Q: What does r2SCAN-D4//ωB97X-D3(BJ) give for the polar dissociation of an isolated MoBr(CO)₃ molecule to MoBr(CO)₂⁻ and CO⁺ by electron impact (remark: not checked against measurements)?
A: The thermodynamic threshold energy at 0 K is 13.41 eV.

Task: estimate the rev-vdW-DF2//r2SCAN+rVV10 result for the reaction GeH4(g) → GeH3* + H* (dissociative adsorption) at the two atoms of one dimer (bare Ge and bare Ge) on clean germanium (001) 2×1 surface under an equibiaxial in-plane strain of −1.5% (2.48 nm² cell) (remark: not checked against measurements).
Answer: adsorption energy before reaction (negative if bound) -0.30 eV and energy change on going from the separated reactants to the product -1.30 eV